Computed values

| compound | symmetry | case | expt. | method | remark | result |
|---|---|---|---|---|---|---|
| TaPd intermetallic | P4/nmm, tetragonal | - | - | DFT (PBEsol) | - | formation energy from the elements -0.37 eV atom⁻¹ |
| zirconium ruthenium silicide (ZrRuSi) | Pnma, orthorhombic | +2.4% [001] uniaxial strain | - | r2SCAN meta-GGA | - | longest Ru bond length in the first coordination shell 2.544 Å; mean strain normal to the load axis -0.965 % |
| Ti2Fe2Ir2SnAl | P-4m2, tetragonal | -2% [110] uniaxial strain | - | r2SCAN meta-GGA | - | electronic DOS in a window of about ±0.2 eV centered on the Fermi energy 0.262 states/eV per atom; DOS spin polarization near E_F 79.02 %; largest local spin magnetic moment μ_spin 0.946 μ_B; E(ε) − E(0) 2.699 meV/atom; axial stress under uniaxial loading (tensile positive) -4.011 GPa |
| barium aluminum gallium oxide (Ba2Al3GaO8) | P3, trigonal | - | - | DFT-LDA | - | computed minimum direct band gap 3.827 eV |
| La2ScSn2 intermetallic | Immm, orthorhombic | - | - | HSE06 hybrid DFT | - | computed energy gap 0.00 eV |
| W4SeTe7 | Pm | - | - | GW (G₀W₀@PBE) | - | computed minimum direct band gap 1.198 eV |
| Nb5Cd | Cmmm | - | - | PET-MAD-S 1.6 (machine-learned potential) | - | min. optical phonon freq. at Γ (imag. as negative) 67.10 cm⁻¹ |
| CaSO4 (calcium sulfate) | I41/a, tetragonal | - | CaSO4 (anhydrite, Cmcm): electronic permittivity = 2.5 (polycrystal, optical frequencies), refractive index = 1.575 (at 589 nm, single listed index), size of the birefringence = 0.044 (at 589 nm) | DFT (PBEsol) | - | min. optical phonon freq. at Γ (imag. as negative) 143.6 cm⁻¹; mean high-frequency relative permittivity 3.008; static refractive index n(0) averaged over directions 1.734; signed birefringence (n_ε − n_ω) -0.016 |
| Nb5Zn | P4/mmm | on the lattice of Zr5Zn | - | MS-PBEl | doubtful: a control may not isolate what it is meant to, or may not be quite as described | electronic DOS in a window of about ±0.2 eV centered on the Fermi energy 1.389 states/eV per atom |
| In5P2As3 | I-4m2, tetragonal | biaxial ε_∥ = -0.8%, (110) plane | - | HSE06 hybrid DFT | - | strain perpendicular to the (110) plane 0.715 % |
| SrO (strontium oxide) | P63/mmc, hexagonal | - | SrO (rock-salt, Fm-3m): refractive index = 1.88 (at 535 nm) | DD-r²SCANH | - | threshold energy for strong absorption (10 per micrometer) 5.879 eV; reflectance R at λ = 589 nm 8.467 %; n(589 nm) 1.821; extinction coefficient κ (λ = 589 nm) 0.000; n(193 nm) 2.170; extinction coefficient κ (λ = 193 nm) 0.238 |
| Zr3Co2Cu intermetallic | P4/mmm, tetragonal | - | - | EAM (force field) | - | polycrystalline shear modulus in the Voigt-Reuss-Hill approximation 43.31 GPa; aggregate Young's modulus Y (VRH) 116.6 GPa; C11 151.9 GPa; C12 113.1 GPa; C13 113.1 GPa; C33 151.1 GPa |
| MgHfPd2 intermetallic | Fm-3m, cubic | - | - | DFT-LDA | - | electronic DOS in a window of about ±0.2 eV centered on the Fermi energy 0.573 states/eV per atom; average electron speed at the Fermi level 5.945 10⁵ m/s; polycrystalline shear modulus in the Voigt-Reuss-Hill approximation 44.27 GPa; aggregate Young's modulus Y (VRH) 121.2 GPa; C11 190.1 GPa; C12 136.3 GPa |
| vacancy-ordered double perovskite cesium hexachloroplatinate | Fm-3m, cubic | +1.6% [110] uniaxial strain | - | vdW-DF3-opt1 | - | E(ε) − E(0) 0.405 meV/atom; axial stress under uniaxial loading (tensile positive) 0.339 GPa |
| ZrCu4Al8 intermetallic | I4/mmm, tetragonal | - | - | rVV10 | - | incompressibility 111 GPa |
| hafnium titanium oxide (Hf3TiO8) | Pmmm, orthorhombic | - | - | HSE06 hybrid DFT | - | computed energy gap 3.08 eV |
| ScOF (scandium oxyfluoride) | Pmmn, orthorhombic | - | - | rev-vdW-DF2 | doubtful | electron effective mass 1.83 m_e |
| CGeSi | P-3m1, trigonal | - | - | DFT (PBEsol) | - | atomic volume 15.9 Å^3/atom |
| C14H14N4O4 | P-1, triclinic | - | - | G0W0+BSE | - | binding energy of the lowest Q = 0 exciton 2.656 eV |
| scandium titanium iron oxide (ScTi2FeO6) | R3, rhombohedral | - | - | revTPSS | - | computed energy gap 0.00 eV |
| vanadium telluride (V5Te8) | C2/m, monoclinic | - | - | N12 | doubtful: it includes the strain energy of another functional's geometry | formation energy from the elements -0.32 eV atom⁻¹ |
| Ga4Se3S | P63mc, hexagonal | at a pressure of 4.5 GPa | - | HSE06+D3 | - | volume change -9.525 % |
| NiAs-type barium oxide | P63/mmc, hexagonal | biaxial ε_∥ = -2.4%, (11-20) plane | - | WC | - | E(ε) − E(0) 9.815 meV/atom; mean in-plane stress σ_∥ (positive = tensile) -3.207 GPa |
| CdZrO3 (cadmium zirconate) | Pnma, orthorhombic | - | - | MACE-MPA-0 (machine-learned potential) | without LO-TO splitting | highest optical phonon frequency at Γ 706 cm⁻¹ |